Simulation summary

formula & case & method & remark & IR intensity per cell with the field normal to the surface [km/mol] \\
\hline
hydroxylated α-cristobalite SiO$_{2}$(101) (single silanols, 4.9 OH/nm²) & band of the bend of OH bonded to B (mixed with the B-O stretch of OH bonded to B; the 2nd highest in wavenumber of 3 such; one mode per cell) at the reacting site before the step B-O-H* + Hf(NMe2)4 → B-O-Hf(NMe2)3* + HNMe2 (earlier: BCl3 binds at O-H and loses Cl as HCl, then H2O replaces the grafted group's Cl with OH, releasing HCl (twice)), 1.6 nm² surface cell & r2SCAN+rVV10 & not checked against measurements & 13 \\